Calculated properties

1. GST124 (I-4m2): PBEsol E_form 0.00 eV/atom; vs experimental value: GeSb2Te4 (layered tetradymite-like, R-3m): formation enthalpy -79.14 kJ/mol (298 K, silver-saturated, extrapolated from 455-505 K, EMF of galvanic cells)
2. Cd2CuMgO4 (P3m1): LDA (remark: doubtful: it includes the strain energy of another functional's geometry) E_form -1.43 eV/atom
3. Al3As2Sb (I-4m2): PET-OMAD-S (machine-learned potential) E_form -0.30 eV/atom
4. In2LaNi9 (P4/mbm): PBE E_form -0.21 eV/atom
5. silver antimony sulfide (R-3): PBE (remark: doubtful: it includes the strain energy of another functional's geometry) E_form -0.12 eV/atom; vs experimental value: AgSbS2 (phase not stated): formation enthalpy -103 kJ/mol (298 K, EMF)
6. Ag2AuSn (Pm): r²SCAN (remark: doubtful: it includes the strain energy of another functional's geometry) E_form -0.02 eV/atom
7. AlBNP (P3m1): rVV10 E_form -0.08 eV/atom
8. AgAu7In3Ni5 (Amm2): r²SCAN+rVV10 (remark: doubtful: it includes the strain energy of another functional's geometry) E_form 0.01 eV/atom